1. Co2PtNi2 (space group C2/m, #12): EAM (force field) (remark: without LO-TO splitting) top optical phonon 282 cm-1
2. InAl3AsSb3 (space group P3m1), on the lattice of InGa3AsSb3: DFT-HSE06 (remark: without LO-TO splitting) top optical phonon 355 cm-1